Calculated properties

1. an As dangling bond (backed by one As, one Ga and one In) near the interface of Al2O3 on As-terminated In0.5Ga0.5As(001), 1.3 Å into the In0.5Ga0.5As from interface 1, the upper As-terminated (001) face of In0.5Ga0.5As against Al2O3, total charge 0, reaction: among the atoms of As-H + HCl, a step that breaks As-H and As-H and forms H-H: RPBE (remark: one path at one site in one model; not checked against measurements) reaction energy ΔE_r (E_FS − E_IS) 0.58 eV
2. amorphous hydrogenated silicon carbonitride (a-SiCN:H) containing 21 at.% hydrogen (Si46N32C26H28 model), reaction Si-H + H2 → Si-H + H2 of one molecule with one Si-H bond, at one 1.49 Å bond picked as typical, with the attacked Si bonded to 1 H, 1 N and 2 C, and the leaving H to 1 Si: r²SCAN+rVV10 (remark: this method missed its lab check on reaction energies; the glass is a bond-switching model; this glass's gap and easiest reactions may be those of defects; an exchange, so it measures only a rearrangement of the glass) net reaction energy (zero at infinitely separated molecule and glass, byproduct evolved as free gas, exothermic negative) 0.00 eV
3. intact Si–O bond close to the interface of SiO2 on Si0.75Ge0.25(001) strained to the Si lattice, 0.6 Å into the Si0.75Ge0.25 from interface 1, total charge 0, reaction: Si-O + NH3 → Si-NH2 + H-O: r²SCAN+rVV10 (remark: one path at one site in one model; the bonds that change differ from those named; not checked against measurements) forward activation energy 1.85 eV, energy of the transition state relative to the final state 0.25 eV, reaction energy ΔE_r (E_FS − E_IS) 1.60 eV
4. fluorinated anatase TiO2(001) with 4.7 terminal F/nm², after 2:1 F-for-O substitution at 3.1 O/nm², reaction O(surface) + 2 HF(g) → 2 F(surface) + H2O(g), 1.28 nm² cell: RPBE//r²SCAN+rVV10 (remark: not checked against measurements; a rebuilt layer, which a real surface needn't reach) mean reaction energy between zero coverage and this coverage -0.81 eV, avg. reaction energy, initial coverage 2.3 nm⁻², final coverage as stated -0.98 eV
5. amorphous In-Zn-O with In:Zn = 5:1, In atom (bonded to 5 O at 2.05 to 2.30 Å), defect-free, quenched sample 6: r2SCAN (remark: such values missed their lab check, which had only other elements; a learned potential made the glass) ¹¹⁵In NMR quadrupolar coupling parameter C_Q -247 MHz, quadrupolar asymmetry parameter η_Q 0.54
6. amorphous mixed oxide of indium, gallium and zinc in the atomic proportions 2:1:3, Ga atom (with a share of the trapped electrons; neighbours O at 1.87, 1.90 and 1.93 Å; nearest metal Zn at 2.69 Å; 1.65 Å from the defect) at an O vacancy (charge 0; the missing O was bonded to 1 In, 1 Ga and 1 Zn; nearest metals Ga at 1.7 Å, Zn at 1.7 Å, In at 2.2 Å, In at 3.0 Å and Zn at 3.3 Å): LAK ΔSCF on r²SCAN geometries (remark: not checked against measurements; a learned potential made the glass) ΔBE(Ga 2p) relative to the Ga mean in the defect-free film -0.61 eV
7. amorphous mixed oxide of indium, gallium and zinc in the atomic proportions 2:1:2, In atom (bonded to 5 O; 2.71 Å from the defect) at interstitial H (charge +1; as a hydroxyl; nearest metals In at 2.6 Å, In at 2.7 Å, Ga at 2.7 Å, In at 2.8 Å and In at 3.0 Å): LAK on r²SCAN geometries (remark: such values missed their lab check, which had only other elements; a learned potential made the glass; the sign means little, as η is near 1) ¹¹⁵In NMR quadrupolar coupling parameter C_Q 161 MHz
8. the gas-phase dissociative ionization e⁻ + MgCp(NCO) → MgCp + NCO⁺ + 2 e⁻: CCSD(T)//ωB97X-D3(BJ) (remark: not checked against measurements) minimum energy thermochemically required for the reaction at 0 K 16.61 eV
9. overall reaction 5 Ti[N(CH3)2]4(g) + 6 Si2Cl6(g) → Ti5Si3(s) + 9 SiCl4(g) + 20 CH3NCH2(g) + 10 H2(g): r²SCAN+rVV10//rev-vdW-DF2 (remark: this method missed its lab check, putting depositions too far uphill) ΔE_el for the reaction 28.82 eV, thermodynamic driving force as ΔG of reaction at 200 °C, each gas at 1 bar 6.94 eV, thermodynamic driving force as ΔG of reaction at 300 °C, each gas at 1 bar 3.13 eV, thermodynamic driving force as ΔG of reaction at 400 °C, each gas at 1 bar -0.69 eV
10. gas-phase dissociative ionization e⁻ + CoCp(thf) → CoCp⁺ + THF + 2 e⁻, thf: tetrahydrofuran: ωB97M-V//ωB97X-D3(BJ) (remark: not checked against measurements) minimum energy thermochemically required for the reaction at 0 K 7.79 eV
11. amorphous In-Zn oxide (In:Zn = 2:1), 24 Zn atoms, defect-free, quenched sample 7: r2SCAN (remark: such values missed their lab check; a learned potential made the glass) mean absolute ⁶⁷Zn quadrupolar coupling constant C_Q over all sites 19.9 MHz, mean absolute value of C_Q (e²qQ/h) for ⁶⁷Zn in the 15 ZnO4 polyhedra 21.9 MHz, mean absolute value of C_Q (e²qQ/h) for ⁶⁷Zn in the 9 ZnO5 polyhedra 16.6 MHz
12. hexagonal VSi2 [P6222, #180], free-standing (10-10) nanofilm (thickness 1.13 nm), 17 atomic layers, both faces Si-terminated and cut 0.64 Å above the next Si layer: PBEsol on rescaled r²SCAN geometries (remark: functionals differ widely on its moments) maximum magnetic moment per atomic site 0.00 Bohr magnetons